Computed values

formula  symmetry  theory  result
SrCu2  C2/m, monoclinic  r2SCAN  unscreened plasma energy of free electrons 4.36 eV; least unscreened plasma energy over polarisations 3.17 eV; lowest plasmon 7.33 eV; plasmonic quality −ε1/ε2 at 633 nm 0.65; sunlight absorbed by an opaque piece 37 %; daylight through a 10 nm film 39 %
ScNbSnC  P-6m2, hexagonal  r2SCAN  unscreened plasma energy of free electrons 3.66 eV; least unscreened plasma energy over polarisations 1.47 eV; lowest plasmon 16.07 eV; sunlight absorbed by an opaque piece 45 %; daylight through a 10 nm film 26 %; width of hyperbolic range 0.00 eV
TaMnNi2  P4/mmm  r2SCAN  unscreened plasma energy of free electrons 4.31 eV; lowest plasmon 16.54 eV; sunlight absorbed by an opaque piece 41 %; daylight through a 10 nm film 13 %; width of hyperbolic range 0.00 eV; mean interband ε2 from 800 to 2500 nm 31
Sc3RhPd2Sn3  P-62m, hexagonal  r2SCAN  unscreened plasma energy of free electrons 2.87 eV; least unscreened plasma energy over polarisations 0.85 eV; lowest plasmon 13.80 eV; sunlight absorbed by an opaque piece 48 %; daylight through a 10 nm film 19 %; width of hyperbolic range 0.51 eV
Rb2Pd3P2  C2  r²SCAN+rVV10  unscreened plasma energy of free electrons 2.79 eV; least unscreened plasma energy over polarisations 0.49 eV; lowest plasmon 2.27 eV; width of clear window above plasmon 0.00 eV; sunlight absorbed by an opaque piece 61 %; daylight through a 10 nm film 60 %
Zr6GeP2  P-62m, hexagonal  r2SCAN  unscreened plasma energy of free electrons 2.01 eV; lowest plasmon 18.12 eV; plasmonic quality −ε1/ε2 at 633 nm 0.21; sunlight absorbed by an opaque piece 43 %; daylight through a 10 nm film 22 %; width of hyperbolic range 0.00 eV
Zr8Al  I4/mmm, tetragonal  r2SCAN  unscreened plasma energy of free electrons 3.07 eV; lowest plasmon 16.21 eV; plasmonic quality −ε1/ε2 at 633 nm 0.29; sunlight absorbed by an opaque piece 36 %; daylight through a 10 nm film 24 %; width of hyperbolic range 0.00 eV
Y3Zr2N4  P-3m1  r²SCAN+rVV10  unscreened plasma energy of free electrons 3.16 eV; least unscreened plasma energy over polarisations 1.81 eV; lowest plasmon 14.03 eV; plasmonic quality −ε1/ε2 at 633 nm 0.46; sunlight absorbed by an opaque piece 44 %; daylight through a 10 nm film 48 %
Pd6Cu5Ag  Cmmm, orthorhombic  r2SCAN  unscreened plasma energy of free electrons 6.42 eV; least unscreened plasma energy over polarisations 6.10 eV; plasmonic quality −ε1/ε2 at 633 nm 0.58; sunlight absorbed by an opaque piece 33 %; daylight through a 10 nm film 30 %; width of hyperbolic range 0.00 eV
Zr2Pd2Sn  P4/mbm, tetragonal  r2SCAN  unscreened plasma energy of free electrons 3.74 eV; least unscreened plasma energy over polarisations 2.81 eV; lowest plasmon 14.34 eV; sunlight absorbed by an opaque piece 42 %; daylight through a 10 nm film 18 %; width of hyperbolic range 0.00 eV
CaScAu4  P4/mmm, tetragonal  r2SCAN  unscreened plasma energy of free electrons 4.67 eV; least unscreened plasma energy over polarisations 4.42 eV; lowest plasmon 11.38 eV; sunlight absorbed by an opaque piece 48 %; daylight through a 10 nm film 28 %; width of hyperbolic range 0.00 eV
AuCr2S4  Fd-3m, cubic  r2SCAN  unscreened plasma energy of free electrons 2.25 eV; lowest plasmon 19.70 eV; sunlight absorbed by an opaque piece 66 %; daylight through a 10 nm film 44 %; mean interband ε2 from 800 to 2500 nm 6.8
TiAs  P63/mmc  r2SCAN  unscreened plasma energy of free electrons 2.62 eV; least unscreened plasma energy over polarisations 2.09 eV; lowest plasmon 19.52 eV; sunlight absorbed by an opaque piece 48 %; daylight through a 10 nm film 29 %; width of hyperbolic range 0.00 eV
Ni3InTe2  I4/mmm, tetragonal  r2SCAN  unscreened plasma energy of free electrons 4.31 eV; least unscreened plasma energy over polarisations 3.08 eV; lowest plasmon 15.77 eV; sunlight absorbed by an opaque piece 42 %; daylight through a 10 nm film 25 %; width of hyperbolic range 0.00 eV
Li2CdPb  F-43m, cubic  r2SCAN  unscreened plasma energy of free electrons 2.82 eV; lowest plasmon 9.99 eV; sunlight absorbed by an opaque piece 45 %; daylight through a 10 nm film 18 %; mean interband ε2 from 800 to 2500 nm 28
PdPtZn3Sn2  P63/mmc, hexagonal  r2SCAN  unscreened plasma energy of free electrons 5.87 eV; least unscreened plasma energy over polarisations 4.84 eV; lowest plasmon 13.61 eV; plasmonic quality −ε1/ε2 at 633 nm 0.47; sunlight absorbed by an opaque piece 33 %; daylight through a 10 nm film 25 %
3R-Nb2CS2  -  r²SCAN+rVV10  unscreened plasma energy of free electrons 3.97 eV; least unscreened plasma energy over polarisations 1.82 eV; lowest plasmon 22.16 eV; sunlight absorbed by an opaque piece 54 %; daylight through a 10 nm film 42 %; width of hyperbolic range 0.83 eV
CaSn  Cmcm, orthorhombic  r2SCAN  unscreened plasma energy of free electrons 2.44 eV; least unscreened plasma energy over polarisations 2.01 eV; lowest plasmon 12.07 eV; sunlight absorbed by an opaque piece 55 %; daylight through a 10 nm film 26 %; width of hyperbolic range 0.00 eV
YPd3  I4/mmm  r2SCAN  unscreened plasma energy of free electrons 3.65 eV; lowest plasmon 9.62 eV; sunlight absorbed by an opaque piece 49 %; daylight through a 10 nm film 20 %; width of hyperbolic range 0.00 eV; mean interband ε2 from 800 to 2500 nm 18
Ba2Ni5Si4  C2/m  r2SCAN  unscreened plasma energy of free electrons 3.03 eV; least unscreened plasma energy over polarisations 1.86 eV; lowest plasmon 12.28 eV; plasmonic quality −ε1/ε2 at 633 nm 0.13; sunlight absorbed by an opaque piece 48 %; daylight through a 10 nm film 39 %
ThCu4Al8  I4/mmm, tetragonal  r2SCAN  unscreened plasma energy of free electrons 4.30 eV; least unscreened plasma energy over polarisations 4.25 eV; lowest plasmon 16.09 eV; plasmonic quality −ε1/ε2 at 633 nm 0.41; sunlight absorbed by an opaque piece 29 %; daylight through a 10 nm film 15 %
MgRuSi  P4/nmm, tetragonal  r2SCAN  unscreened plasma energy of free electrons 3.37 eV; least unscreened plasma energy over polarisations 2.03 eV; lowest plasmon 19.63 eV; sunlight absorbed by an opaque piece 49 %; daylight through a 10 nm film 28 %; width of hyperbolic range 0.05 eV
NdAgAs2  Pnma, orthorhombic  r2SCAN  unscreened plasma energy of free electrons 2.30 eV; least unscreened plasma energy over polarisations 0.74 eV; lowest plasmon 14.58 eV; sunlight absorbed by an opaque piece 54 %; daylight through a 10 nm film 25 %; width of hyperbolic range 0.07 eV
CaNi4As2  P42/mnm, tetragonal  r2SCAN  unscreened plasma energy of free electrons 3.17 eV; least unscreened plasma energy over polarisations 2.95 eV; lowest plasmon 17.37 eV; plasmonic quality −ε1/ε2 at 633 nm 0.17; sunlight absorbed by an opaque piece 41 %; daylight through a 10 nm film 32 %